First-principles data

formula, space group, functional, formation energy [eV per atom]
monoclinic Ni₂AgSn₆, C2/m, DFT-PBEsol, -0.10